First-principles data

When a freestanding sheet of InGaSSe (space group P3m1, trigonal) (4L) is calculated with LDA (remark: doubtful), the ionization potential is 6.12 eV.